First-principles data

Calculations on HfRuPdGa (I-4m2) with r2SCAN yield a volume of 15.6 Å³ per atom.
Calculations on RbInPo (Cmcm) with r2SCAN yield a lattice constant a of 4.655 Å, a lattice constant b of 19.59 Å, a lattice constant c of 5.549 Å, a density of 5.373 g/cm³, a mean distance to the nearest neighbour of 3.254 Å and a shortest distance between two atoms of 2.980 Å.
With MACE-MPA-0+D3(BJ) (machine-learned potential), we obtain for Mg substituting for Li (site 3 of 3) in Li3TaO4 (P2/c) (1 in 12) a substitution energy of 0.22 eV.
With r2SCAN, we obtain for Sb substituting for Bi in Mg2ScBiO6 (R3) (1 in 4) (remark: doubtful) a substitution energy of -2.54 eV.
With HSE06, we obtain for neutral interstitial arsenic in ordered HfSb0.5As0.25P0.25 (P-3m1) (32-atom cell) a density of states within about 0.4 eV of the Fermi level of 0.278 states/eV per atom.
With r2SCAN, we obtain for a neutral bromine-site vacancy (site 1 of 3) in Rb3Mn2Br7 (I4/mmm) (24-atom cell, from the pure elements) (remark: not the ground state) a formation energy of 3.60 eV.
With HISS, we obtain for the (11-20) NaIrS2 surface (P-3m1) (7.3 Å film) (remark: doubtful: it includes the strain energy of another functional's geometry) a surface energy of 1.33 J/m².
With r2SCAN, we obtain for CdIn5Al2Sb8 (P-4) (middle pair) a computed widest gap near the Fermi level of 0.510 eV and a computed gap between filled and empty levels of 0.000 eV.
With SevenNet-l3i5 (machine-learned potential), we obtain for Mg3CdSn2O8 (Pm) a bulk modulus of 117 GPa.
With PBEsol, we obtain for IrNi5 (Cm) a lattice constant a of 9.213 Å, a lattice constant b of 2.546 Å, a lattice constant c of 5.926 Å, a density of 12.04 g/cm³, a mean distance to the nearest neighbour of 2.468 Å and a β of the conventional cell of 105.5 °.
With r²SCAN+rVV10, we obtain for a nanosheet of MnNiS4 a largest spin moment on one atom of 3.041 μB.
Calculations on the (11-20) surface of TiZnGa (P-6m2) (16.7 Å film) with r²SCAN+SOC yield a surface energy of 1.54 J/m².
With AM05, we obtain for Nb9Ni2Pt16 (C2/m) (middle pair) a density of states within about 0.4 eV of the Fermi level of 0.596 states/eV per atom.
With PBEsol, we obtain for Al7PSb6 (I-4m2) a computed widest gap near the Fermi level of 0.794 eV and a computed gap between filled and empty levels of 0.794 eV.
Calculations on Sc2NbB6 (P6/mmm) with r2SCAN yield a computed band gap of 0.00 eV.
With PET-OMat-S (machine-learned potential), we obtain for Ti2IrGe2 (C2/m) a volume of 16.3 Å³ per atom.